At the PW91 level, the (11-20) surface plane of Zn5S4Se in R3m (3.9 Å film) shows an electron affinity of 3.04 eV.
At the WC level, the (100) surface plane of Fe2CoNi in Pmma (3.5 Å film) shows a density of states within about 0.2 eV of the Fermi level of 1.429 states/eV per atom, a spin polarisation near the Fermi level of -70.19 % and a largest spin moment on one atom of 2.849 μB.
At the PBE level, a neutral Si vacancy (site 1 of 2) in NbTi3Si4 in Pmmm (under +1% of biaxial strain in the (001) plane (on the ordered crystal's own axes), 32-atom cell, from the pure elements) (remark: doubtful: it includes the strain energy of another functional's geometry) shows a formation energy of 1.79 eV.
According to PBE, the (100) surface plane of VWMoSi6 in Fmm2 (6.8 Å film) has a density of states within about 0.2 eV of the Fermi level of 0.901 states/eV per atom.
According to PBEsol, the (110) surface plane of TaNbC2 in P4/mmm (11.1 Å film) has a calculated band gap of 0.00 eV.
At the r2SCAN level, the (10-10) surface plane of LaYO3 (lanthanum yttrium oxide) in R32 (6.9 Å film) shows a mean distance to the nearest neighbour of 2.201 Å, a distance between the film's outermost nuclei of 6.030 Å and a shortest distance between two atoms of 2.089 Å.
At the r²SCAN+D4 level, the (10-10) surface plane of wurtzite mercury sulfide (3.6 Å film) shows a calculated band gap of 1.16 eV. In experiments on bulk HgS (red, P3121), the band gap is 2.07 eV.
According to HSE06@PBE, the (101) surface plane of RbInTe2 in I4/mcm (8.5 Å film) has an ionization potential of 5.11 eV.
At the PBEsol level, SrCaMg4 in P6_3mc shows a volume of 29.0 Å³ per atom.
According to HSEsol, a sheet of LaOBiS2 has a calculated band gap of 1.32 eV.
According to PBE, a neutral lithium monovacancy (VLi) in Li2HfF6 (lithium hexafluorohafnate) in P-31m (27-atom cell) has a net spin moment of the cell of 1 μB and a largest spin moment on one atom of 0.080 μB.
According to LDA, the (11-20) surface plane of ZnSiSb2 in P3m1 (8.6 Å film) has an ionization potential of 4.66 eV.
According to PBEsol, Cs2PbSnBrCl5 in P4/mmm has a formation energy of -1.50 eV per atom.
At the PBE level, the (0001) surface plane of hexagonal lithium antimonide (8.3 Å film) shows an ionization potential of 3.14 eV. As measured, Li3Sb (α, Na3As type, P63/mmc) has an ionisation energy of 3.9 eV (photoemissive threshold).
According to PBE, a sheet of Sn2GeTe3Se3 has a density of states within about 0.4 eV of the Fermi level of 0.389 states/eV per atom and an energy of mixing from Sn2GeSe6 and Sn2GeTe6 as such sheets of 26.98 meV/atom.
At the r2SCAN level, the (100) surface plane of Sc5InN6 in C2/m (6.8 Å film) shows an electron affinity of 2.65 eV.
According to PBEsol, HfTiO4 (hafnium titanate) in P2_12_12 has a lattice constant a of 4.693 Å, a lattice constant b of 5.062 Å and a lattice constant c of 5.608 Å.
According to PBE, the (001) surface of rock-salt YbS in Fm-3m (17.0 Å film) has a surface energy of 0.54 J/m².
At the PBE level, antimony incorporated on the sulfur sublattice (SbS) in a sheet of Ge4Se3S (1 in 4) (remark: doubtful) shows a net spin moment of the cell of 0.500 μB and a largest spin moment on one atom of 0.051 μB.
According to PBE+D3(BJ), TeSeO6 in C2 has a volume of 13.1 Å³ per atom.
At the PW91 level, gold incorporated on the platinum sublattice (AuPt) (6-fold site) in KPt2Se3 in R-3m (1 in 8) (remark: doubtful) shows a net spin moment of the cell of 1 μB and a largest spin moment on one atom of 0.181 μB.
At the PBEsol level, the (110) surface plane of zinc-blende gallium bismuthide (6.7 Å film) shows a surface energy of 0.44 J/m².
At the PBE+D3(BJ) level, an ultrathin sheet of W2MoS5Se in Cm (1 layer) shows a formation energy of -0.82 eV per atom.
At the r2SCAN level, the (111) surface plane of antifluorite diiridium phosphide (19.4 Å film) (remark: doubtful: it includes the strain energy of another functional's geometry) shows a surface energy of 2.04 J/m².
At the PBEsol level, the (111) surface of Rh in Fm-3m (6.5 Å film) shows a mean distance to the nearest neighbour of 2.630 Å, a distance between the film's outermost nuclei of 4.258 Å and a shortest distance between two atoms of 2.630 Å.
According to revPBE, neutral interstitial phosphorus (P_i) in Ga5Al2PAs6 in R3m (42-atom cell) has a calculated gap between filled and empty levels of 0.000 eV.
At the PBE level, BaPbSn2O6 in Fm-3m (remark: doubtful: the cell and its end members may not have kept one structure) shows an energy of mixing from BaSnO3 and PbSnO3 in the Pm-3m structure of -1.187 meV/atom.
At the PBEsol level, Ga3Al9O16N2 in P1 (far pair) shows a calculated widest gap near the Fermi level of 2.212 eV and a calculated gap between filled and empty levels of 0.875 eV.
According to PBEsol, the (100) surface plane of B3Sb2As in Imm2 (5.4 Å film) has a surface energy of 1.40 J/m².
At the PET-OMAD-S (machine-learned potential) level, the (0001) surface plane of KMo3S3 in P6_3/m (6.6 Å film) shows a surface energy of 1.01 J/m².
According to PBEsol, vanadium incorporated on the tantalum sublattice in TiTaC2 in R-3m (1 in 8) has a lattice constant a of 3.083 Å, a lattice constant c of 30.10 Å, a mean distance from the doped site to its 6 nearest neighbours of 2.152 Å and a change in volume per atom of -1.225 %.
At the HSE06@PBE level, lonsdaleite (carbon) shows a calculated band gap of 4.35 eV. Experiment gives C (diamond, Fd-3m) a band gap of 5.5 eV (298 K).